According to ωB97M-V//r2SCAN+rVV10, the reaction CoCp(CO)2 → Co(CO)2* + C5H5* (CoCp(CO)2 = dicarbonyl(cyclopentadienyl)cobalt) on a-Al$_2$O$_3$ (7.2 OH/nm²) (1.11 nm² cell) (remark: r2SCAN+rVV10 missed its lab check on barriers; a higher saddle may lie on the way; one patch of a glass that a learned potential made; other bonds change too; the saddle covers only part of the step; the slab has a lower form) has an energy of the transition state with respect to the separated reactants of 1.18 eV.
At the rev-vdW-DF2//r2SCAN+rVV10 level, the reaction O-H* + Ru(tmm)(CO)3 → O-Ru(CO)3(tmm·H)* (Ru(tmm)(CO)3 = tricarbonyl(trimethylenemethane)ruthenium) at a full inhibitor layer of aniline (bound by aniline + OH* → C6H6N* + H2O; 2.3 per nm²), less one molecule per cell, on hydroxylated m-ZrO$_2$(-111) with 4.5 × 10¹⁴ bridging OH/cm² (1.33 nm² cell) (remark: not checked against measurements; other bonds change too) shows an energy of the transition state with respect to the separated reactants of 0.34 eV, an E$_{TS}$ − E$_{IS}$, with the adsorbed state as initial state (IS) of 1.14 eV, a change in transition-state energy on inhibition, inhibited minus uninhibited, most favourable site on each surface of -0.05 eV and an energy change of reaction from isolated reactants to adsorbed products of 0.03 eV.
According to r2SCAN+rVV10, the reaction Hf(NMe2)4 → Hf(NMe2)3* + NMe2* (Hf(NMe2)4 = tetrakis(dimethylamido)hafnium) at a full inhibitor layer of acetylacetone (enol) (bound by Hacac + OH* → C5H7O2* + H2O; 2.8 per nm²) on Cu native-oxide surrogate, Cu$_2$O(100) with 5.6 bridging OH per square nanometer (1.43 nm² cell) (remark: not checked against measurements; a higher saddle may lie on the way; an unconfirmed saddle) has an energy of the transition state with respect to the separated reactants of 2.20 eV and an E$_{TS}$ − E$_{IS}$, with the adsorbed state as initial state (IS) of 2.82 eV.
According to optB88-vdW//r2SCAN+rVV10, the reaction Ru(EtCp)2 → C14H17Ru* + H* (by C-H scission; Ru(EtCp)2 = bis(ethylcyclopentadienyl)ruthenium) at a full inhibitor layer of pentanenitrile (bound by BuCN → C5H8N* + ½ H2; 2.5 per nm²), less one molecule per cell, on bare (0001) face of ruthenium (1.57 nm² cell) (remark: not checked against measurements) has an energy of the transition state with respect to the separated reactants of -0.12 eV, an E$_{TS}$ − E$_{IS}$, with the adsorbed state as initial state (IS) of 0.94 eV, a change in transition-state energy on inhibition, inhibited minus uninhibited, most favourable site on each surface of 1.55 eV and an energy change of reaction from isolated reactants to adsorbed products of -0.89 eV.
According to r2SCAN+rVV10, the reaction [C2H3O2]* + MoO2Cl2 → Cl* + [C2H3O2]MoO2Cl at a full inhibitor layer of acetic acid (bound by AcOH + OH* → C2H3O2* + H2O; 0.7 per nm²) on SiOCH model surface of methylated a-SiO$_2$ (2.8 Si-CH$_3$/nm², 1.4 OH/nm²) (1.45 nm² cell) (remark: not checked against measurements; an unconfirmed saddle; one patch of a glass that a learned potential made; the slab may have a lower form) has an energy of the transition state with respect to the separated reactants of 0.85 eV and an E$_{TS}$ − E$_{IS}$, with the adsorbed state as initial state (IS) of 1.42 eV.
At the RPBE//r2SCAN+rVV10 level, the reaction Ru(acac)2(CO)2 → Ru(acac)2(CO)* + CO* (with further changes of bonds; Ru(acac)2(CO)2 = bis(acetylacetonato)dicarbonylruthenium) on bare C54-phase TiSi$_2$(001) (1.57 nm² cell) (remark: r2SCAN+rVV10 missed its lab check on barriers; a lower path may exist; the slab has a lower form) shows an energy of the transition state with respect to the separated reactants of 0.94 eV.
At the rev-vdW-DF2//r2SCAN+rVV10 level, the reaction O-H* + Ru(dmpd)2 → O-Ru(dmpd)* + Hdmpd (Ru(dmpd)2 = bis(2,4-dimethylpentadienyl)ruthenium) on a-MoO$_3$ with 4.1 OH/nm² (Mo native oxide model) (1.46 nm² cell) (remark: r2SCAN+rVV10 missed its lab check on barriers; from a constrained structure, not a true saddle; one patch of a glass that a learned potential made) shows an energy of the transition state with respect to the separated reactants of 0.01 eV.
According to r2SCAN+rVV10, the reaction Mo(PhEt)2 → Mo(PhEt)* + PhEt* (Mo(PhEt)2 = bis(ethylbenzene)molybdenum) at a full inhibitor layer of acetylacetone (enol) (bound by Hacac → C5H7O2* + ½ H2; 3.3 per nm²) on bare (110) face of molybdenum (1.54 nm² cell) (remark: not checked against measurements; a structure isn't fully relaxed; from a constrained structure, not a true saddle; its electronic state is in doubt; the inhibitors move aside, over an unknown barrier) has an energy of the transition state with respect to the separated reactants of 8.16 eV, an E$_{TS}$ − E$_{IS}$, with the adsorbed state as initial state (IS) of 8.91 eV and a change in transition-state energy on inhibition, inhibited minus uninhibited, most favourable site on each surface of 11.42 eV.
According to r2SCAN on r2SCAN+rVV10 geometries, the reaction Si-N + HF → Si-F + H-N of one molecule with one Si-N bond in amorphous SiBCN with 8 at.% H (Si$_{28}$B$_{24}$N$_{54}$C$_8$H$_{10}$ model) (at one 1.8 Å bond picked for a low transition state, with the attacked Si bonded to 3 N and 1 C, and the leaving N to 3 Si at angles of 100° and 107° to the bond) (remark: barely checked against measurements; the glass is a bond-switching model; this glass's gap and easiest reactions may be those of defects; probably about 0.2 eV too low, to judge by coupled cluster on molecules; the attacked bond doesn't fully break) has a barrier height ΔE‡ relative to the infinitely separated molecule and glass of -0.19 eV and an activation energy relative to the molecule's lowest-energy state next to the bond of 0.57 eV.
According to r2SCAN+rVV10, the reaction Hf(NMe2)4 → Hf(NMe2)3* + NMe2* (Hf(NMe2)4 = tetrakis(dimethylamido)hafnium) at a full inhibitor layer of benzotriazole (bound by benzotriazole → C6H5N3*; 2.0 per nm²) on bare W(110) (1.48 nm² cell) (remark: not checked against measurements) has an energy of the transition state with respect to the separated reactants of 0.67 eV, an E$_{TS}$ − E$_{IS}$, with the adsorbed state as initial state (IS) of 1.80 eV, a change in transition-state energy on inhibition, inhibited minus uninhibited, most favourable site on each surface of 4.26 eV and an energy change of reaction from isolated reactants to adsorbed products of -1.40 eV.
At the r2SCAN+rVV10 level, the reaction [C5H9O2]* + Ru(tmm)(CO)3 → [C5H9O2]Ru(tmm)(CO)2* + CO (Ru(tmm)(CO)3 = tricarbonyl(trimethylenemethane)ruthenium) at a full inhibitor layer of pivalic acid (bound by tBuCOOH + NH2* → C5H9O2* + NH3; 3.4 per nm²), less one molecule per cell, on NH$_2$/NH-terminated amorphous Si$_3$N$_4$ (4.3 NH$_2$/nm², 4.3 NH/nm²) (1.16 nm² cell) (remark: not checked against measurements; its edge-sharing tetrahedra may be unusually reactive; one patch of a glass that a learned potential made; the slab has a lower form) shows an energy of the transition state with respect to the separated reactants of 1.18 eV, an E$_{TS}$ − E$_{IS}$, with the adsorbed state as initial state (IS) of 1.90 eV, an energy change of reaction from isolated reactants to adsorbed products of 0.91 eV and a ΔE$_r$ for non-interacting reactants going to non-interacting products of 0.92 eV.
At the HSE06-D3(BJ)//r2SCAN+rVV10 level, the reaction [C4H12NSi]* + Ru(tmm)(CO)3 → [C4H12NSi]Ru(tmm)(CO)2* + CO (Ru(tmm)(CO)3 = tricarbonyl(trimethylenemethane)ruthenium) at a full inhibitor layer of bis(dimethylamino)dimethylsilane (bound by SiMe2(NMe2)2 + H* → SiC4H12N* + C2H7N; 1.7 per nm²), less one molecule per cell, on a-HfO$_2$ (6.7 OH/nm²) (1.19 nm² cell) (remark: not checked against measurements; an unconfirmed saddle; one patch of a glass that a learned potential made) shows an energy of the transition state with respect to the separated reactants of 1.59 eV and an E$_{TS}$ − E$_{IS}$, with the adsorbed state as initial state (IS) of 2.65 eV.
According to optB88-vdW//r2SCAN+rVV10, the reaction [C5H4N]* + Ru(EtCp)(dmpd) → dmpd* + [C5H4N]Ru(EtCp)* (Ru(EtCp)(dmpd) = (2,4-dimethylpentadienyl)(ethylcyclopentadienyl)ruthenium) at a full inhibitor layer of pyridine (bound by pyridine → C5H4N* + ½ H2; 4.5 per nm²), less one molecule per cell, on bare (100) face of TiN (1.78 nm² cell) (remark: not checked against measurements; a structure isn't fully relaxed; from a constrained structure, not a true saddle) has an energy of the transition state with respect to the separated reactants of 5.91 eV.
At the optB88-vdW//r2SCAN+rVV10 level, the reaction Hf(NMe2)4 → C8H23HfN4* + H* (by C-H scission; Hf(NMe2)4 = tetrakis(dimethylamido)hafnium) at a full inhibitor layer of butyl(dimethylamino)dimethylsilane (bound by SiMe2(nBu)(NMe2) → SiC8H20N* + ½ H2; 1.3 per nm²), less one molecule per cell, on bare (111) face of copper (1.48 nm² cell) (remark: not checked against measurements) shows an energy of the transition state with respect to the separated reactants of -0.53 eV and an E$_{TS}$ − E$_{IS}$, with the adsorbed state as initial state (IS) of 0.87 eV.
According to HSE06-D3(BJ)//r2SCAN+rVV10 with a ωB97M-V cluster correction, the reaction Mo(C6H6)2 → Mo(C6H6)* + C6H6 on Si(100)-(2×1), with one H on each dimer atom (1.18 nm² cell) (remark: r2SCAN+rVV10 missed its lab check on barriers; a lower path may exist; a structure isn't fully relaxed; other bonds change too; the saddle covers only part of the step) has an energy of the transition state with respect to the separated reactants of 1.41 eV.
According to r2SCAN+rVV10, the reaction Si-OH + HCl → Si-Cl + H2O of one molecule with one Si-OH bond in a-SiO$_2$ (1 OH per 6 Si, Si$_{36}$O$_{75}$H$_6$ supercell) (at one 1.62 Å bond picked for a low transition state, with the attacked Si bonded to 4 O, and the leaving O to 1 H and 1 Si at an angle of 118° to the bond) (remark: barely checked against measurements; the glass is a bond-switching model; probably about 0.2 eV too low, to judge by coupled cluster on molecules; a higher saddle may lie on the way) has a barrier height ΔE‡ relative to the infinitely separated molecule and glass of 0.62 eV and an activation energy relative to the molecule's lowest-energy state next to the bond of 1.15 eV.